Formula & Symmetry & System & Theory & Result \\
\hline
CaPt2Al2 & I4/mmm & (101) surface, ending in Al over Pt & r²SCAN & work function φ 4.4 eV \\
WZn$_{2}$O$_{4}$(010) surface & C2/c, No. 15 & top layer 2 O, then 2 Zn, from the bulk band edges & r2SCAN+U & VBM depth below vacuum 5.7 eV \\